DFT results

At the GGA-PBEsol level, PbZrO3 (Amm2) (+4.5% shear, axes [100] and [010]) shows a conduction-band effective mass of 0.35 m_0.